Calculated properties

We ran HSE06 on PdPtAgAl in I4/mmm and found that its lowest ω_opt(Γ) (< 0 if imaginary) is 84.29 cm⁻¹.